DFT results

With DFT-PBEsol, we obtain for ordered Ta0.75Nb0.25As0.25Sb0.75 (Cm) a formation energy of -0.19 eV/atom. With MS2, we obtain for CaNiZnSi2 (I-4m2) (remark: doubtful: it includes the strain energy of another functional's geometry) a formation energy of -0.34 eV/atom. Calculations on TiNbGe4 (F222) with r²SCAN+SOC yield a formation energy of -0.36 eV/atom. Calculations on HfPdZnSi2 (I-4m2) with r²SCAN-L yield a formation energy of -0.38 eV/atom. Calculations on TaNb2RuN4 (P3m1) with DFT-HSE06 (remark: doubtful: it includes the strain energy of another functional's geometry) yield a formation energy of -0.62 eV/atom. With vdW-DF-cx, we obtain for TiTaB2 (Amm2) a formation energy of -0.89 eV/atom. With DFT-PBEsol, we obtain for Tl6Si5 (R-3c) a formation energy of 0.48 eV/atom. Calculations on Ni2AuZn (Cmmm) with DFT-PBEsol yield a formation energy of -0.09 eV/atom.